Simulation summary

* Ce4OS6 (P63mc): r²SCAN V_zz at the O nucleus 0.90 ×10²¹ V/m², η_Q(O) 0.00, magnitude of e²qQ/h at the O site 0.560 MHz, highest O NQR frequency 0.168 MHz
* IrNi2La (R3m): r²SCAN V_zz at the Ir nucleus 30.7 ×10²¹ V/m², η_Q(Ir) 0.00
* Li2IrSi3 (P63/mmc): r²SCAN V_zz at the Ir nucleus -14.1 ×10²¹ V/m², η_Q(Ir) 0.00
* Bi2ZnLa6 (P-62m): r2SCAN+rVV10 V_zz at the Zn nucleus -1.85 ×10²¹ V/m², η_Q(Zn) 0.00, magnitude of e²qQ/h at the Zn site 5.47 MHz, highest Zn NQR frequency 1.64 MHz, V_zz at the Bi nucleus 0.24 ×10²¹ V/m², η_Q(Bi) 0.00